Computed values

r²SCAN+U shifted to the HSE06 gap predicts that Ca2NiTe4O10Cl2 (space group P-1) has a static refractive index n(0) of 1.98, an electronic dielectric constant of 3.91, a refractive index n (λ = 589 nm) of 2.03, a long-wavelength birefringence of 0.153, a birefringence (λ = 589 nm) of 0.171 and an Abbe number of 27.